First-principles data

* Ca3Cd2O5 (space group No. 12): r2SCAN+rVV10 V/N 13 Å^3/atom
* As2CsCuNi (space group No. 129): r2SCAN V/N 24 Å^3/atom
* As7MoRe2 (space group No. 42): r2SCAN+rVV10 V/N 17 Å^3/atom
* Li3Mg6N20NaW10 (space group No. 25): r2SCAN V/N 10 Å^3/atom
* Au38CsY18 (space group No. 42): r2SCAN V/N 22 Å^3/atom
* Ga3In8N11 (space group No. 4): r2SCAN V/N 14 Å^3/atom
* Ge2Nb (space group No. 63): r2SCAN V/N 17 Å^3/atom
* InMoNO5Sr2 (space group No. 36): r2SCAN V/N 17 Å^3/atom
* Bi2O7Se (space group No. 14): r2SCAN+rVV10 V/N 13 Å^3/atom
* B2CaFe3 (space group No. 191): r2SCAN V/N 12 Å^3/atom
* Ba12BiV7O32 (space group Cm): r2SCAN V/N 16 Å^3/atom
* MgO2 (space group Pnnm): r2SCAN+rVV10 V/N 10 Å^3/atom